DFT results

compound, case, theory, remark, energy of the conduction valley at 0.21 of the way from Γ to Z relative to the band edge (undoped host) [eV], change on doping in the energy of the conduction valley at 0.21 of the way from Γ to Z relative to the band edge [eV], energy of the conduction valley at R relative to the band edge (undoped host) [eV]
InAlP2 (P-4m2) with 6.25% of the P sites occupied by O (1.4×10²¹ cm⁻³), "ordered alloy, periodically repeated neutral dopants, lattice constants fixed at the undoped r2SCAN values, no SOC", r2SCAN, not checked against measurements, 0.134, -0.008, 0.267